At the LAK on r2SCAN geometries level, an In atom (bonded to 5 O and 1 H; to 6 O without the defect; 1.91 Å from the defect) at an O vacancy holding one H (charge -1; as H on metal; the missing O was bonded to 3 In; nearest metals In at 1.8 Å, In at 2.0 Å, In at 3.0 Å, In at 3.5 Å and Zn at 3.5 Å) in amorphous indium-zinc oxide (2:1 In:Zn) (remark: such values missed their lab check, which had only other elements; a learned potential made the glass; it may ionize in a larger cell; metals trap two of the electrons, and in HSE06 such forms are almost never as stable as charge +1; includes a lasting rearrangement of the glass) shows a quadrupole coupling C_Q of ¹¹⁵In of -142 MHz. According to optB86b-vdW on r2SCAN geometries, vacancy-assisted Y migration in cubic molybdenum (Mo) (#229) (on the Mo sublattice, in a pair with one Mo vacancy) (remark: not checked against measurements) has a migration barrier (in all three dimensions) of 1.52 eV, a top of the highest hop in which the guest moves (above the lowest guest-vacancy pair) of 0.31 eV and a solute-vacancy binding energy (positive if they attract) of 0.54 eV. At the PBEsol level, wurtzite GaN alloyed with Ca and Sn at 4.17% and 4.17% of the cation sites, respectively (fully relaxed, single Ga44Ca2Sn2N48 SQS) (remark: not checked against measurements) shows a lattice constant a of 3.219 Å and a lattice constant c of 5.228 Å. According to r2SCAN ΔSCF on r2SCAN+rVV10 geometries, a surface O atom (bonded to 2 H and Hf; donating an H bond to O; 0.1 Å above the adsorbate-free surface's top heavy atom) beside reacted 2,2,6,6-tetramethyl-3,5-heptanedione (enol) (split into C11H19O2 (on Hf) and H (on O)) on hydroxylated monoclinic HfO2(-111), with 2.3 terminal OH and 2.3 bridging OH per nm² (coverage 0.57 per nm²) (remark: its lab check passed, but had no case like this; other products may be lower) has a core-level O 1s binding energy (from the vacuum level of the adsorbate-free surface, calibrated to one measured line) of 539.29 eV, a core-level O 1s binding-energy shift (relative to the substrate's own line) of 4.09 eV, an initial-state part of the O 1s shift (relative to the substrate's own line) of 2.31 eV and a final-state (screening) part of the O 1s shift (relative to the substrate's own line) of 1.78 eV. At the r2SCAN on r2SCAN+rVV10 geometries level, a surface Al atom (bonded to 5 O, and to Cl of the adsorbate; level with the adsorbate-free surface's top heavy atom) beside reacted SiMe3Cl (split into C3H9Si (on O) and Cl (on Al)) on pristine α-Al2O3(1-102) (0.82 nm⁻² coverage) (remark: other products may be lower) shows a Bader charge of Al (ground state) of 2.49 e and a Bader charge of Al (with the core hole, counting its charge) of 2.85 e. According to rev-vdW-DF2//r2SCAN+rVV10, the reaction N(surface) + 3/2 Cl2(g) → 3 Cl(surface) + 1/2 N2(g) on initially bare NbN(100), after replacing 5.2 N per nm² by 3 Cl each (0.78 nm² cell) (remark: not checked against measurements; a rebuilt layer, which a real surface needn't reach; the slab may be too thin) has a mean reaction energy (from zero up to this coverage) of -3.84 eV. At the HISS level, the B_Si defect in hafnon (hafnium silicate) (total magnetization (μB): 2 for q = +1, 1 for q = 0) (remark: the same atoms are lower as another defect; such values missed their lab check) shows a relaxation energy (charge +1, from the geometry of charge 0) of 1.58 eV, a Huang Rhys factor (charge +1, from the geometry of charge 0) of 36, an effective phonon energy (charge +1, along the +1/0 configuration coordinate) of 38 meV, a relaxation energy (charge 0, from the geometry of charge +1) of 1.66 eV, a Huang Rhys factor (charge 0, from the geometry of charge +1) of 43 and an effective phonon energy (charge 0, along the +1/0 configuration coordinate) of 34 meV. At the PBEsol ΔSCF on r2SCAN+rVV10 geometries level, a Co atom (in C8H17CoN2; bonded to 2 N, and to 2 O of the surface) of the adsorbed product of the step O-H* + Co(iPr-amd)2 → O-Co(iPr-amd)* + HiPr-amd (iPr-amd = N,N'-diisopropylacetamidinato) on SiO2(101) (α-cristobalite, single SiOH: 4.9 nm⁻²) (0.61 nm⁻² coverage) (remark: its lab check passed, but had no case like this; its calibration, in a metal, may not carry over; the product may have lower forms; less sure, as electrons probably drifted into a level that the hole pulls down; about the mean of a spin-split line; functionals disagree widely; less sure for a transition metal in a compound) shows a core-level Co 2p3/2 binding energy (from the vacuum level of the adsorbate-free surface, calibrated to one measured line) of 785.62 eV.